Computed values

Task: estimate the harmonic transition-state theory on rev-vdW-DF2 result for the reaction CH3C(O)CHC(CH2)O* + O* → CH2C(O)CHC(CH2)O* + OH* on Ru(10-15) (remark: this method missed its lab check on barriers).
Answer: log10 k_fwd (s⁻¹ per site, unit coverages) at 200 °C -0.9, log10 k_fwd (s⁻¹ per site, unit coverages) at 300 °C 1.3, log10 k_fwd (s⁻¹ per site, unit coverages) at 400 °C 2.8 and log10 k_b (s⁻¹ per site, unit coverages) at 300 °C -0.6